First-principles data

Compound  Space group  Method  Remark  Energy of mixing from In4TeSeS2 and Ga4TeSeS2 in the P3m1 structure [meV/atom]
ordered In0.375Ga0.625Te0.25Se0.25S0.5  P3m1  DFT (LDA)  doubtful: it includes the strain energy of another functional's geometry  26.78